Simulation summary

Task: estimate the PBEsol ΔSCF on r2SCAN geometries result for Sn on Si's site next to interstitial Li in diamond cubic Si [Fd-3m] (charge +1, atom: Li with 9 Si at 2.45 to 2.77 Å and 1 Sn at 2.78 Å, part of the defect) (remark: such values missed their lab check, which had only other elements; one k-point can split like atoms by about 0.3 eV).
Answer: core-level Li 1s binding-energy shift (relative to interstitial Li at charge +1) 0.00 eV